Calculated properties

formula; space group; method; result
CaMg₅Pd₂; Immm; r2SCAN; "mean Bader basin volume V_Bader of Ca 16.5 Å^3; mean Bader basin volume V_Bader of Mg 11.2 Å^3; mean Bader basin volume V_Bader of Pd 51.4 Å^3"
YRhP; P-6m2; r2SCAN; "mean Bader basin volume V_Bader of Y 14.6 Å^3; mean Bader basin volume V_Bader of Rh 21.0 Å^3; mean Bader basin volume V_Bader of P 20.0 Å^3"